Computed values

Task: estimate the DFT-r2SCAN result for Al3Ga3Nb2 (space group P-4m2).
Answer: average volume per atom 15.6 Å³/atom

Q: What does DFT-r2SCAN give for Ga2Pd9Nb (space group P4/mmm)?
A: The average volume per atom is 14.9 Å³/atom.

Task: estimate the DFT-r2SCAN result for Sc4CAs (space group C2/c).
Answer: average volume per atom 19.3 Å³/atom

Q: What does r2SCAN+U+rVV10 give for MnCa2O3Cl (space group P4/nmm)?
A: The average volume per atom is 14.1 Å³/atom.

Task: estimate the r2SCAN+rVV10 result for Sr2CaIn2Bi4 (space group C2/m).
Answer: average volume per atom 32.9 Å³/atom

Task: estimate the DFT-r2SCAN result for ScRuRhAl (space group Pmmm).
Answer: average volume per atom 14.7 Å³/atom

Q: What does r2SCAN+rVV10 give for GaZnCl4 (space group P-1)?
A: The average volume per atom is 25.7 Å³/atom.

Q: What does DFT-r2SCAN give for Ca2Ni4InSi3 (space group P-4m2)?
A: The average volume per atom is 16.1 Å³/atom.

Task: estimate the DFT-r2SCAN result for BaPt3As (space group Cmcm).
Answer: average volume per atom 20.4 Å³/atom

Task: estimate the r2SCAN+rVV10 result for AlMnLa3Se7 (space group P63).
Answer: average volume per atom 25.6 Å³/atom

Q: What does r2SCAN+rVV10 give for Ag3Na2Cl8 (space group C2/m)?
A: The average volume per atom is 24.8 Å³/atom.

Task: estimate the r2SCAN+rVV10 result for BiN3S4Cl4 (space group P-1).
Answer: average volume per atom 23.7 Å³/atom

Q: What does DFT-r2SCAN give for Nb2YBa3O9 (space group P-3m1)?
A: The average volume per atom is 14.7 Å³/atom.

Q: What does DFT-r2SCAN give for GaZn2Cu8 (space group C2/m)?
A: The average volume per atom is 12.1 Å³/atom.

Q: What does DFT-r2SCAN give for SnZr6C (space group R-3)?
A: The average volume per atom is 21.0 Å³/atom.

Task: estimate the DFT-r2SCAN result for PdAs (space group P63/mmc).
Answer: average volume per atom 17.4 Å³/atom

Q: What does DFT-r2SCAN give for Fe4Hf4Ge7 (space group I4/mmm)?
A: The average volume per atom is 15.3 Å³/atom.

Task: estimate the DFT-r2SCAN result for CdCu2Gd2 (space group P4/mbm).
Answer: average volume per atom 21.5 Å³/atom

Q: What does DFT-r2SCAN give for Cs3NaGe4 (space group Cmcm)?
A: The average volume per atom is 36.1 Å³/atom.

Q: What does DFT-r2SCAN give for Ga3CuHf2 (space group R-3m)?
A: The average volume per atom is 16.0 Å³/atom.

Q: What does r2SCAN+rVV10 give for ZnPb2Cl6 (space group C2/c)?
A: The average volume per atom is 26.6 Å³/atom.

Task: estimate the r2SCAN+U result for TiCu3F8 (space group C222).
Answer: average volume per atom 13.8 Å³/atom

Q: What does DFT-r2SCAN give for Sn5In4Mg4 (space group I4/m)?
A: The average volume per atom is 24.6 Å³/atom.

Q: What does r2SCAN+rVV10 give for K3PmY2S6 (space group C2/m)?
A: The average volume per atom is 26.0 Å³/atom.